DFT results

Formula & Space group & Case & Functional & Remark & Result \\
\hline
Zr4N4SO & Cm & - & PBE & - & density 4.540 g/cm³; mean distance to the nearest neighbour 2.100 Å; lattice constant a 5.543 Å; lattice constant b 11.30 Å; lattice constant c 5.529 Å; β of the conventional cell 97.70 ° \\
PbHgSe$_{2}$ & - & free-standing 2D crystal & r2SCAN & - & lattice constant a 4.311 Å; mean distance to the nearest neighbour 2.709 Å; height between the outermost atoms 5.171 Å; shortest distance from Hg to its first shell of neighbours 2.574 Å; longest distance from Hg to its first shell of neighbours 2.574 Å \\
SnO2 & P21 & - & PBEsol & - & mean distance from the Sn site to its 4 nearest neighbours 1.949 Å \\
CuAu-ordered In$_{0.5}$Ga$_{0.5}$Sb & P$\bar{4}$m2 & uniaxial strain ∥ [110]: -2% & SCAN & - & volume 31 Å³/atom \\
sodium bisulfide & P2$_{1}$/m & +3.6% shear deformation between [001] and [010] & HSE06 & - & calculated band gap 4.4 eV \\
lanthanum aluminum oxide & Imma & +1.12% shear deformation between [100] and [010] & SevenNet-0 (machine-learned potential) & - & energy relative to the unstrained cell 0.248 meV/atom; shear stress 0.739 GPa \\
BaAlGaO$_{3}$F$_{2}$ & P$\bar{6}$2c & - & PBE+D4 & - & hole mass (harmonic mean over directions) 1.936 m_e \\
ordered Ga$_{0.5}$Al$_{0.5}$As$_{0.5}$Sb$_{0.5}$ & P3m1 & - & PW91 & without LO-TO splitting & highest zone-center phonon frequency 343 cm-1 \\